Computed values

Q: What does r2SCAN meta-GGA give for TaPt2Cu [Pmmn]?
A: The unscreened free-electron (Drude) plasma energy is 4.32 eV, the smallest principal Drude plasma energy ħω_p is 3.99 eV, the ħω of the lowest plasmon is 14.19 eV, the solar absorptance of an opaque sample is 46 %, the T_vis of a 10 nm film is 18 % and the hyperbolic spectral bandwidth Δ(ħω) is 0.00 eV.

Q: What does r2SCAN meta-GGA give for MgCuIn3 [P21/c]?
A: The E_f is -0.04 eV atom⁻¹.

Q: What does r2SCAN meta-GGA give for Ag3In2Mg3 [#59]?
A: The unscreened plasma frequency is 5.08 eV, the RMS Fermi velocity is 9.48 ×10⁵ m/s, the electrical resistivity times electron MFP is 18.8 ×10⁻¹⁶ Ω m², the minimum plasma energy ħω_p is 4.74 eV, the ωp,max is 5.57 eV and the resistivity–mean free path product along the best axis is 16.3 ×10⁻¹⁶ Ω m².

Task: estimate the HSE06 hybrid DFT result for Ag2Co2NpS6 [C2/m].
Answer: theoretical smallest direct gap 1.57 eV

Q: What does r²SCAN+rVV10 give for BaLaMn2Se5 [#123]?
A: The reflectance at 450 nm is 33 %, the reflectance at 550 nm is 29 %, the reflectance at 633 nm is 26 % and the reflectance at 650 nm is 25 %.

Task: estimate the r²SCAN+rVV10 result for C26H36N2O4 [#2].
Answer: density 1.32 g/cc

Task: estimate the r²SCAN+rVV10 result for K2CuCrSe4 [Fddd].
Answer: potassium 3p occupation number per atom 6.0, normalized first moment of the occupied K 3p projected density of states about EF -13.87 eV, copper 3d occupation number per atom 9.6, normalized first moment of the occupied Cu 3d projected density of states about EF -2.53 eV, chromium 3d occupation number per atom 5.0 and normalized first moment of the occupied Cr 3d projected density of states about EF -2.55 eV

Q: What does r²SCAN+U shifted to the HSE06 gap give for Sr2MnTiO6 [P4/mmm]?
A: The static index of refraction (electronic only) is 2.36, the high-frequency relative permittivity is 5.55, the real refractive index (589 nm) is 2.51, the birefringence Δn at long wavelengths is 0.042, the birefringence value (Δn) at λ = 589 nm is 0.090 and the direct absorption edge (α = 1 μm⁻¹) is 2.83 eV.

Q: What does r2SCAN meta-GGA give for CuHg2InS4 [#31]?
A: The copper 3d occupation number per atom is 9.7, the normalized first moment of the occupied Cu 3d projected density of states about EF is -1.54 eV, the mercury 5d occupation number per atom is 10, the normalized first moment of the occupied Hg 5d projected density of states about EF is -7.05 eV, the indium 5s occupation number per atom is 1.0 and the normalized first moment of the occupied In 5s projected density of states about EF is -7.25 eV.

Task: estimate the r2SCAN meta-GGA result for IrPt2Zn3 [Cmmm].
Answer: unscreened plasma frequency 5.53 eV, RMS Fermi velocity 10.2 ×10⁵ m/s, electrical resistivity times electron MFP 17.5 ×10⁻¹⁶ Ω m², minimum plasma energy ħω_p 5.30 eV, ωp,max 5.67 eV and resistivity–mean free path product along the best axis 16.6 ×10⁻¹⁶ Ω m²

Task: estimate the r2SCAN meta-GGA result for F2FrH [#140].
Answer: mean net atomic charge of Fr from Bader analysis 0.94 e, mean net atomic charge of H from Bader analysis 0.73 e and mean net atomic charge of F from Bader analysis -0.83 e

Task: estimate the r2SCAN meta-GGA result for FO2Ta [#74].
Answer: elastic stiffness constant C44 52.0 GPa, elastic stiffness constant C55 170 GPa and elastic stiffness constant C66 51.7 GPa

Q: What does r2SCAN meta-GGA give for Al2Fe [#63]?
A: The iron 3d density of states at the Fermi energy per eV per iron atom is 0.37 and the aluminum 3p density of states at the Fermi energy per eV per aluminum atom is 0.12.

Task: estimate the r2SCAN meta-GGA result for BaCu2Ga [#166].
Answer: CIE 1976 lightness 81, redness (a*) -2, yellowness (b*) 17 and CIE 1976 a,b chroma 17

Task: estimate the r2SCAN meta-GGA result for Sr3Zn2Al9 [Immm].
Answer: worst-axis resistivity scaling figure of merit ρ0 × λ 21.6 ×10⁻¹⁶ Ω m²

Task: estimate the r²SCAN+U result for Cs2F6NaNp [#225].
Answer: E_f -3.42 eV atom⁻¹